Simulation summary

When the point defect Pt_Al in gallium aluminum phosphide (Ga3AlP4) [P-43m] (alloy with an ordered atomic arrangement) is calculated with r2SCAN meta-GGA (remark: this charge state isn't settled), the distance from the Pt atom to its nearest neighbour, P (charge +1) is 2.30 Å, the displacement of the Pt atom from the lattice site (charge +1) is 0.19 Å, the distance from the Pt atom to its nearest neighbour, P (charge 0) is 2.31 Å, the displacement of the Pt atom from the lattice site (charge 0) is 0.17 Å, the distance from the Pt atom to its nearest neighbour, P (charge -1) is 2.32 Å and the displacement of the Pt atom from the lattice site (charge -1) is 0.01 Å.